Computed values

tetragonal Hf5RuZn4 (P4/mmm) by r²SCAN+rVV10 -> formation energy -0.36 eV/atom